Simulation summary

Ba₂NdMoO₆ [No. 2] / r2SCAN+U / mean Bader basin volume (Ba): 23.4 Å³ / mean Bader basin volume (Nd): 15.9 Å³ / mean Bader basin volume (Mo): 9.3 Å³ / mean Bader basin volume (O): 14.1 Å³
Ni8Ga2Si [C2/m] / r2SCAN / mean Bader basin volume (Ni): 10.9 Å³ / mean Bader basin volume (Ga): 11.2 Å³ / mean Bader basin volume (Si): 11.1 Å³